Computed values

compound	case	method	remark	low-temperature edge of the ALD window for temperatures scanned from 50 to 400 °C [°C]
thermal ALD growth of Rh on the Rh(100) surface with (η5-C5H5)Rh(η4-C4H6), O3 and H2 pulsed in that order	doses: 10 Pa for 2 s then 100 Pa for 10 s then 100 Pa for 10 s, with 5 s purges	a mean-field microkinetic model on RPBE//rev-vdW-DF2 (worse than guessing on published processes)	this model missed its lab check; the precursor already loosens a ligand as it lands; the model has no sink for the precursor's carbon, so any that stays limits growth; saturation is unsure, as dense layers rebuild the surface	125